When Li3Cu4CoO8 (C2/m) is calculated with r²SCAN, from the optical spectrum, the ħω_p (Drude) is 2.27 eV.